Simulation summary

| crystal | space group | experimental value | theory | result |
|---|---|---|---|---|
| LiThPdIn intermetallic | F-43m, No. 216 | - | r²SCAN shifted to the HSE06 gap | n∞ 5.58; ion-clamped dielectric constant 31.2; optical constant n at 589 nm 3.39; E_onset (direct absorption, α = 1/μm) 0.53 eV; computed absorption onset relative to the band gap 0.06 eV; E_onset (direct absorption, α = 10/μm) 0.89 eV |
| Ca4SbAsI2 | P2/m, No. 10 | - | r²SCAN+rVV10 shifted to the HSE06 gap | index of refraction at 589 nm almost perpendicular to the ab-plane 2.71; refractive index at 589 nm for light polarized along b 2.85; n(589 nm) at 4° from the a axis 2.85 |
| Sc2IrGe (scandium iridium germanide) | P2_1/m, No. 11 | - | r2SCAN | Drude plasma energy ħΩ_p 3.69 eV; RMS Fermi velocity 4.37 ×10⁵ m/s; product of electrical resistivity ρ and carrier mean free path λ 18.0 ×10⁻¹⁶ Ω m²; smallest intraband plasma frequency 1.86 eV; ωp,max 5.70 eV; figure of merit ρλ along the optimal transport axis 8.34 ×10⁻¹⁶ Ω m² |
| 9R-ZnS | R3m | ZnS (phase not stated): formation enthalpy = -1.0674 eV/atom (298.15 K) | r2SCAN | formation energy from the elements -1.0 eV/atom |
| Mg2CuAg intermetallic | Fm-3m, No. 225 | - | r2SCAN | mean atoms-in-molecules (AIM) charge on Mg 1.55 e; mean atoms-in-molecules (AIM) charge on Cu -1.37 e; mean atoms-in-molecules (AIM) charge on Ag -1.74 e |
| KEuO2 (potassium europium oxide) | P6_3/mmc, No. 194 | - | r2SCAN | V/N 17 A^3/atom |
| La3Pt4P4 (lanthanum platinum phosphide) | Immm, No. 71 | - | r2SCAN | computed band-gap energy 0.0 eV |
| NaLi2YBi2 | P-3m1 | - | r2SCAN | DOS effective mass md* of the conduction band 1.7 mₑ; 300 K effective density of conduction-band states NC 5.4e+19 per cm³; gap to the next-higher conduction band 1.39 eV; mh* 0.18 mₑ; density-of-states mass md* for holes 0.33 mₑ; hole effective density of states (Nv) at 300 K 4.7e+18 per cm³ |
| MgNi2Ge (magnesium nickel germanide) | Cmcm, No. 63 | - | r2SCAN | V/N 14 A^3/atom |
| C10H5FN2 | P-1, No. 2 | - | r²SCAN + SOC | spin-splitting energy ΔE (VB) 0.00 meV; VB spin-splitting coefficient α 0.00 eV Å; spin splitting of the conduction band 0.00 meV; spin-splitting coefficient α for conduction electrons 0.00 eV Å |
| C12H16N4O6S | P21 | - | r²SCAN+rVV10 | hole effective mass at 3° from [10−1] 1.4 mₑ; hole effective mass at 15° from [101] 9.1 mₑ |
| Ti6IrN (titanium iridium nitride) | P-1, No. 2 | - | r2SCAN | Fermi-level DOS projected onto Ti 3d orbitals (per eV per Ti atom) 0.74; Fermi-level DOS projected onto Ir 5d orbitals (per eV per Ir atom) 0.15; Fermi-level DOS projected onto N 2p orbitals (per eV per N atom) 0.033 |